Computed values

When a W atom (in F5W; bonded to 5 F, and to S of the surface) of the adsorbed product of the step S-H* + WF6 → S-WF5* + HF on Ge(100)-(2×1) with one SH and one H coadsorbed on each dimer in a non-alternating arrangement along the row (surface coverage 0.78 nm⁻²) is calculated with r2SCAN on r2SCAN+rVV10 geometries (remark: the product may have lower forms), the Bader charge of W (ground state) is 3.10 e.